DFT results

PET-OMat-S (machine-learned potential) run on La4Y2Ge3Se3 (#12) finished: formation energy = -1.42 eV/atom
TPSS run on CuNi2AuIn2 (Cmmm) (remark: doubtful: it includes the strain energy of another functional's geometry) finished: formation energy = 0.03 eV/atom
r2SCAN run on PtLi (#59) finished: formation energy = -0.46 eV/atom
SevenNet-0 (machine-learned potential) run on Fe3Pt2PdNi2 (#47) (remark: doubtful: it relaxed to a cell whose proportions differ from the given one's by over 8%) finished: formation energy = -0.07 eV/atom
HSE06 run on NbMoCo3Al3 (#25) finished: formation energy = -0.26 eV/atom
PBEsol run on MgWO4 (#88) finished: formation energy = -2.40 eV/atom [experimental value: MgWO4 (P2/c): formation enthalpy = -345.2 kcal/mol (298 K)]
MACE-MPA-0 (machine-learned potential) run on Sr2ScAuO6 (#225) finished: formation energy = -2.20 eV/atom
SCAN run on Ta3Co4Al (P4/mmm) (remark: doubtful: it includes the strain energy of another functional's geometry) finished: formation energy = -0.27 eV/atom
PET-OMAD-S (machine-learned potential) run on SrNa2S2 (#164) finished: formation energy = -1.51 eV/atom
PBEsol run on VFe (#74) finished: formation energy = -0.13 eV/atom
PBEsol run on Bi7O5F11 (#5) finished: formation energy = -2.10 eV/atom
HSE06 run on InGa6As7 (#160) finished: formation energy = -0.44 eV/atom
PBEsol run on Mo4Ru5Al (#123) finished: formation energy = -0.07 eV/atom
vdW-DF-cx run on CdSn3Zn2O6 (#35) (remark: doubtful: it includes the strain energy of another functional's geometry) finished: formation energy = -1.14 eV/atom
HSE06 run on BaZn2 (Imma) finished: formation energy = -0.18 eV/atom
BEEF-vdW run on Fe7Ni3 (C2/m) (remark: doubtful: it includes the strain energy of another functional's geometry) finished: formation energy = 0.06 eV/atom
r2SCAN run on Ti2MnIr2PdGa2 (#115) finished: formation energy = -0.71 eV/atom
HSE06 run on Sr2PtNi3 (#166) finished: formation energy = -0.20 eV/atom
r2SCAN run on Rb2K2Mg2SnSi (Amm2) finished: formation energy = -0.12 eV/atom
RPA@r2SCAN run on NbRuCo2 (#139) (remark: doubtful: it includes the strain energy of another functional's geometry) finished: formation energy = -0.05 eV/atom
OFR2 run on Ba2SiTeSe3 (#11) (remark: doubtful: it includes the strain energy of another functional's geometry) finished: formation energy = -1.49 eV/atom
PET-OMat-S (machine-learned potential) run on YCu4Ga (#65) finished: formation energy = -0.31 eV/atom
r2SCAN run on La3LuIn4 (#123) finished: formation energy = -0.62 eV/atom
PBEsol run on Fe2PdPtTe8 (C2/m) finished: formation energy = -0.26 eV/atom